Computed values

At the HSE06 hybrid DFT level, trigonal Sr₃Cu₂Zn₂Sb₄ (space group P-3m1) shows a computed HOMO-LUMO energy gap ΔEHL of 0.179 eV.

At the HSE06 hybrid DFT level, a neutral Ga vacancy defect (VGa) in tetragonal ordered Ga₀.₂Al₀.₈P₀.₈As₀.₂ (space group I-4) (40-atom host supercell) shows a computed maximum gap around the Fermi energy of 1.177 eV, a computed HOMO-LUMO energy gap ΔEHL of 0.900 eV, a total spin magnetic moment of the cell of 3 Bohr magnetons and a largest local magnetic moment (spin contribution) of 0.366 Bohr magnetons.

According to DFT (PBEsol), rhombohedral Cs₄MgAs₂ (space group R-3m) has a C44 of 3.20 GPa, a Poisson's ratio (Voigt–Reuss–Hill average) of 0.315, an isotropic aggregate VP of 2.291 km/s, a shear sound speed (polycrystalline) of 1.190 km/s and an elastic Debye temperature θD of 110.0 K.

According to r2SCAN meta-GGA, tetragonal Ca₂La₄As₃N₂ (space group I4/mmm) has a DOS within ~0.4 eV of EF of 0.225 states/eV per atom.